Calculated properties

Crystal  Symmetry  System  Functional  Remark  Result  experimental value
amorphous In-Zn-O with In:Zn = 1:5  -  O atom (bonded to 4 Zn; 3.61 Å from the defect) at an O vacancy holding one H (charge +1; as H on metal; the missing O was bonded to 1 In and 4 Zn; nearest metals Zn at 1.8 Å, Zn at 2.2 Å, In at 2.2 Å, Zn at 2.6 Å and Zn at 2.7 Å)  LAK on r2SCAN geometries  such values missed their lab check; a learned potential made the glass  ¹⁷O QCC (C_Q) 3.04 MHz  -
a-Ta$_{2}$O$_{5}$ with a surface OH coverage of 4.7 per nm²  -  bis(ethylcyclopentadienyl)ruthenium adsorbed, 1.27 nm² cell  rev-vdW-DF2//r2SCAN+rVV10  not checked against measurements; one patch of a glass that a learned potential made; the slab has a lower form  ΔE$_{ads}$ for the molecularly adsorbed state (negative = stable) -1.19 eV  -
bare Mo(110) slab  -  surface Mo atom (bonded to 10 Mo, and to Si of the adsorbate; level with the adsorbate-free surface's top heavy atom; one of 2 alike) beside reacted SiH2 (split into SiH (on Mo) and H (on Mo)), coverage 0.89 per nm²  PBEsol ΔSCF on r2SCAN+rVV10 geometries  its lab check passed, but had no case like this; other products may be lower  Mo 3d5/2 BE (vs. E$_{F}$, one-point calibration to experiment) 227.57 eV; XPS chemical shift of Mo 3d5/2 from the substrate component -0.32 eV  -
clean (10$\bar{1}$0) facet of wurtzite-structure ZnO  -  reaction ZnCl2(PMe3)2* + 2 H* (on O) → Zn vacancy holding 2 H + ZnCl2(PMe3)2(g) at a top Zn atom (originally bonded to 3 O), 1.34 nm² cell  ωB97M-V//r2SCAN+rVV10  not checked against measurements; a state may be metastable  energy required for desorption of the etch product 3.68 eV  -
Si(111) with every atop Si site capped by one H atom  -  ordered monolayer of the alkene C20H40 (Si-H* + R-CH=CH2 → Si-CH2CH2R*, R = octadecyl)  r2SCAN+rVV10 on rev-vdW-DF2 geometries  not checked against measurements; a small difference, which magnifies errors  differential reaction energy per molecule from 3.13 to 3.91 molecules/nm² (negative = favorable) -3.5 eV; differential reaction energy per molecule from 3.91 to 5.21 molecules/nm² (negative = favorable) 0.1 eV  -
Al$_{4}$Ca  I4/mmm  off-center Ca on the Al site, the 4e Al site  LAK + defect scattering theory  not checked against measurements; may depend on the cell's size  Δρ$_{0}$,avg/c in the dilute limit 46.6 μΩ cm per at.%  -
O-adsorbed Pt(111) (θ = 7.5 O/nm², initially adsorbate-free surface)  -  reaction 1/2 O2(g) → O(surface), 0.80 nm² cell  RPBE//r2SCAN+rVV10  r2SCAN+rVV10 missed its lab check; a rebuilt layer, which a real surface needn't reach; r2SCAN+rVV10's magnetism here may be an artefact  avg. reaction energy, zero to current coverage -0.61 eV; mean energy of reaction for raising the coverage from 5.0 per nm² to this value -0.59 eV  -
bare Ru(0001)  -  RuO4 adsorbed on a full inhibitor layer of hexafluoroacetylacetone (enol) (bound by Hhfac → C5HO2F6* + ½ H2; 2.5 per nm²), less one molecule per cell,, 1.57 nm² cell, gas at 10 Pa  transition-state theory on rev-vdW-DF2//r2SCAN+rVV10  not checked against measurements; with estimated vibrations  base-10 logarithm of the equilibrium fractional coverage of the intact adsorbate at 250 °C, without reactions 0.0  -
OH-terminated α-cristobalite SiO$_{2}$(101) with 4.9 single Si-OH groups per nm²  -  band of the torsion of OH bonded to Si (one mode per cell) at the reacting site before the step O-HfCl3* + H2S → O-HfCl2(SH)* + HCl (earlier: HfCl4 binds at O-H and loses Cl as HCl), 1.6 nm² cell  PBEsol  not checked against measurements; rough, from few k-points  sum of the two in-plane components of the infrared intensity per cell 110 km/mol  -
N interstitial at the coincidence-lattice interface between NiAl(110) and Ru(0001)  -  most stable interstitial site, one solute atom per 0.93 nm², matched at 8:15 surface cells, rotated by 30°, Ru strained by -0.2% and -2.2%  r2SCAN  not checked against measurements; an idealized interface, with no sites tried inside the Ru  energy change on segregation from an interstitial site in bulk NiAl (negative if energetically favourable) -1.04 eV  -
a-InGaZnO$_{4}$ (cooling rate 270 K/ps)  -  O atom (bonded to 3 In and 1 Ga at 1.84 to 2.36 Å), defect-free, quenched sample 4  LAK on r2SCAN geometries  such values missed their lab check; a learned potential made the glass  ¹⁷O QCC (C_Q) 2.40 MHz  -
gas-phase reaction CoCp(cod) + NH3 → Co(NH2)(cod) + CpH  -  cod: 1,5-cyclooctadiene  CCSD(T)//PBE0-D3(BJ)  not checked against measurements; a ground state's spin is unsure  reaction enthalpy at 298 K 232.0 kJ mol⁻¹  -
SiBr$_{2}$I$_{2}$* → SiBrI$_{2}$* + Br* on the Si-terminated tetragonal MoSi$_{2}$(112) surface  -  -  harmonic transition-state theory on r2SCAN+rVV10//rev-vdW-DF2  the same calculation in rev-vdW-DF2 missed its lab check on barriers; an adsorbate has partly split; the barrier may be far too high, as the path may not begin at the reactant's lowest pose; the saddle is mainly another motion than the bond's breaking  200 °C forward rate constant, log10(k/s⁻¹) -2.8; 300 °C forward rate constant, log10(k/s⁻¹) -0.2; 400 °C forward rate constant, log10(k/s⁻¹) 1.7  -
one added water molecule (whole or as two hydroxyls) in amorphous In-Ga-Zn oxide (In:Ga:Zn = 3:2:1)  -  at a site beside a void where it rests at charge 0 as two hydroxyls, with O bonded to Zn at 2.08 Å, In at 2.13 Å, In at 2.25 Å, and O bonded to In at 2.13 Å, In at 2.46 Å  DD-PBE0  a learned potential made the glass; not checked against measurements, and a related check on crystals missed; one site in one model  dissociation energy ΔE$_{diss}$ (intact molecule → two hydroxyls) 0.01 eV  -
Ge  -  substitutional Co impurity, in its lowest form at each charge  DD-r2SCAN  -  trap level E$_{t}$ − E$_{v}$ (−/0) 0.14 eV; pressure coefficient of the (0/-1) transition level relative to the valence band maximum 8 meV/GPa; pressure coefficient of the depth of the (0/-1) charge transition level below the conduction band edge 40 meV/GPa  Ge (Fd-3m): defect level above the valence band = 0.48 eV (for Co, acceptor)
gas-phase dissociative ionization e⁻ + AlMe(acac) → Al(acac)⁺ + CH3 + 2 e⁻  -  acac: acetylacetonato  ωB97M-V//ωB97X-D3(BJ)  not checked against measurements  0 K thermochemical threshold energy 8.66 eV  -
Hf$_{0.5}$Zr$_{0.5}$O$_{2}$ with the monoclinic P21/c structure and 6.25% cationic substitution by Ce  -  clamped to the polar phase's (001) plane at +3% biaxial strain, in its own lowest orientation, one quasi-random Hf15Zr15Ce2O64 cell  r2SCAN+rVV10  -  ECN of Ce 6.6; mean Ce bond length 2.256 angstrom; ECN of Hf 6.6; mean Hf bond length 2.134 angstrom; ECN of Zr 6.6; mean Zr bond length 2.148 angstrom  -
Pd at the coincidence interface of Cu(111) with Ta-terminated trigonal Ta2N(0001)  -  one solute atom per 0.72 nm², matched at 13:9 surface cells, rotated by 13.9°, Ta2N strained by -1.2% and -1.2%  r2SCAN  not checked against measurements; an idealized interface, with no sites tried inside the Ta2N; the conductor would break within itself first  fracture-surface segregation energy of a solute in Cu, from a bulk substitutional site to the Cu fracture surface, negative if bound -0.20 eV  -
amorphous oxide with a metal composition of In:Ga:Zn = 3:1:1  -  O atom (bonded to 2 In and 1 Zn at 1.91 to 2.03 Å), defect-free, quenched sample 1  HSE06 on r2SCAN geometries  such values missed their lab check; a learned potential made the glass  ¹⁷O QCC (C_Q) 4.24 MHz  -
adsorbate-free AlAs(110)  -  reaction In (adatom) + Al (top layer) → In (top layer) + Al (adatom) (incorporation of an adatom), 1.36 nm² cell  r2SCAN+rVV10  -  Bader charge of the In atom (as an adatom) 0.28 e; Bader charge of the In atom (in the top layer) 0.78 e  -
gas-phase reaction ReCl(CO)5 → Re(CO)5 + Cl  -  -  CCSD(T)//PBE0-D3(BJ)  -  bond strength as the dissociation enthalpy at T = 298 K 360.4 kJ mol⁻¹  -
P substituting for Mo in free-standing monolayer 2H-MoTe$_{2}$  -  -  r2SCAN+rVV10  not checked against measurements  formation energy when neutral (from black P and bcc Mo) 3.15 eV  -
gaseous Ni(acac)⁺  -  triplet, cation of: (acetylacetonato)nickel  B2GP-PLYP-D3(BJ)//ωB97X-D3(BJ)  the singlet is spin-contaminated, so the true gap may differ much  relative electronic energy of the singlet (triplet = 0) 0.35 eV  -
θ-Al$_{2}$O$_{3}$  C2/m  O vacancy, charge -1, spin 1/2, on the O site with 3 Al at a mean 1.79 Å, about Cs symmetry, nucleus: O with 4 Al at 1.79 to 2.07 Å, 2.07 Å from the atom with the most spin, mean of 2 alike  PBEsol on HSE06 geometries  -  ¹⁷O A$_{iso}$ -55.2 MHz; uniaxial hyperfine constant b of the oxygen-17 nucleus (A∥ = a + 2b) -2.25 MHz; ¹⁷O quadrupole coupling constant -0.97 MHz; Voronoi spin population of the atom 0.027 electrons  -
gas-phase reaction LaCl3 + H2O → LaCl2(OH) + HCl  -  -  ωB97M(2)//PBE0-D3(BJ)  not checked against measurements  reaction enthalpy at 298 K 39.2 kJ mol⁻¹  -
the gas-phase reaction SbEt3 + HF → SbEt2F + C2H6  -  -  transition-state theory on r2SCAN-D4//PBE0-D3(BJ)  not checked against measurements; the barrier from the reactants' complex may be much higher  log10 of the reaction frequency per molecule (s⁻¹) in 100 Pa of co-reactant at 200 °C -8.8; log10 of the reaction frequency per molecule (s⁻¹) in 100 Pa of co-reactant at 300 °C -6.8; log10 of the reaction frequency per molecule (s⁻¹) in 100 Pa of co-reactant at 400 °C -5.3  -
amorphous In2O3  -  108 O atoms, defect-free, quenched sample 3  LAK on r2SCAN geometries  such values missed their lab check; a learned potential made the glass  mean absolute ¹⁷O NQCC (C_Q) over all O nuclei 2.88 MHz; average magnitude of C_Q(¹⁷O) for the 40 O atoms bonded to 3 metals 3.99 MHz; average magnitude of C_Q(¹⁷O) for the 67 O atoms bonded to 4 metals 2.23 MHz  -
gaseous AgCl(PMe3)  -  name: chloro(trimethylphosphine)silver  ωB97M-V without VV10//ωB97X-D3(BJ)  not checked against measurements  static isotropic electronic polarizability α$_{iso}$ 16.2 Å^3  -
bare anatase TiO2(101)  -  surface Ti atom (bonded to 5 O, and to F of the adsorbate; 0.7 Å below the adsorbate-free surface's top heavy atom; one of 2 alike) beside reacted MoF6 (split into F5Mo (on O and Ti) and F (on Ti)), coverage 0.86 per nm²  r2SCAN+rVV10  other products may be lower  d$_{min}$(Ti–O) 1.81 angstrom; largest bonded Ti–O distance 2.07 angstrom; length of the Ti-F bond to the adsorbed species 2.14 angstrom  -
hexagonal La2O3  P-3m1  N migration by the vacancy mechanism, path: the lowest for long-range travel within one plane, on O's site, paired with a vacancy of O, charge -1  r2SCAN  not checked against measurements  migration barrier E$_{m}$ 1.72 eV  -
the product complex of the gas-phase ligand exchange MoF5 + AlH3 → MoHF4 + AlH2F  -  doublet  ωB97X-D3(BJ)  -  S − ΣS(free reactants) at 298 K, 1 bar -147.6 J/(mol K); length of the additional Mo-Al bond between the two reactants 2.86 angstrom; Mo-Al Mayer bond order (extra bond between the reactants) 0.25; length of the additional Mo-H bond between the two reactants 1.74 angstrom; Mo-H Mayer bond order (extra bond between the reactants) 0.67; length of the additional F-Al bond between the two reactants 1.75 angstrom  -
splitting in aqueous solution, by the F⁻ anion with the NH$_{4}$⁺ cation, of the Si–N bond in the SiF$_{3}$-N(SiH$_{3}$)$_{2}$ cluster used to model silicon nitride  -  3 further explicit waters, etchant at 1 mol/L, its parts already together, associative path  r2SCAN-D4/SMD//B3LYP-D4  this method missed its lab check; the change with temperature is unreliable; ωB97M-V's Si-N barriers are far below those from measured etch rates  log10 of the reaction rate per bond in 1/s from the Eyring equation at 80 °C with the preassociated etchant complex at 1 M 7.1  -